DFT results

* 2-atom Zn nucleus on a Mo(110) substrate, unreacted with the surface: r2SCAN+rVV10 (remark: this method missed its lab check) energy of the heaped or upright form less the flat-lying form 1.49 eV